diamond-cubic Ge (space group Fd-3m), Au_Ge center, at the measured lattice, charge 0, spin 1/2, about Cs symmetry, nucleus: Ge with 4 Ge at 2.43 to 2.46 Å, 4.73 Å from the atom with the most spin, mean of 2 alike by HSE (remark: sensitive to the k-mesh; rough, as it's sensitive to the k-mesh; the isotropic part lacks core polarization) => ⁷³Ge hyperfine principal value A_1 (ordered by increasing magnitude) -4.81 MHz, ⁷³Ge hyperfine principal value A_2 (ordered by magnitude) -4.86 MHz, ⁷³Ge A-tensor eigenvalue of largest magnitude -8.22 MHz